Q: What does ωB97M-V//ωB97X-D3(BJ) give for an intermediate species in the vapor-phase ligand exchange of IrCl(CO)3 with AlI3 producing IrI(CO)3 and AlClI2 (on the singlet surface but off the reaction path, with the old bonds as well as the new) (remark: not checked against measurements)?
A: The ΔH_298 with respect to the isolated reactants is -105.9 kJ/mol.